{"formula": "Cs2 Mn3 Se4", "sg": "Ibam", "xc": "r²SCAN", "volumetric mass density [g/cm³]": 4.62, "energy relative to competing phases [meV per atom]": -90, "cohesive energy [eV/atom]": 3.59}
{"formula": "Ba1 Be1 Si2 Te6", "sg": "P1", "xc": "HSEsol", "enthalpy of formation [eV/atom]": -0.57}